Calculated properties

According to DFT (r2SCAN), polar Pca2₁ ZrO2 with cation-site fractions of 6.25% Al and 6.25% Ta (ε_xx = ε_yy = +2% referred to the polar phase's (001) plane, this phase's own lowest-energy orientation, one SQS realization, Zr28Al2Ta2O64) (remark: not checked against measurements) has a total energy referenced to the monoclinic film of 59.0 meV per formula unit.
According to r2SCAN+rVV10, antipolar orthorhombic (Pbca) ZrO2 with Al on 12.5% of the cation sites and compensating vacancies on 3.12% of the O sites (clamped to the polar phase's (001) plane at +2% biaxial strain, in its own lowest orientation, one quasi-random Zr28Al4O62 cell) (remark: not checked against measurements) has a total energy referenced to the monoclinic film of 87.3 meV per formula unit.
According to DFT-LDA, polar orthorhombic (Pca21) HfO2 with Al on 6.25% of the cation sites and Nb on 6.25% of the cation sites (clamped to the polar phase's (001) plane at +2% biaxial strain, in its own lowest orientation, one quasi-random Hf28Al2Nb2O64 cell) (remark: not checked against measurements) has a total energy referenced to the monoclinic film of 66.5 meV per formula unit.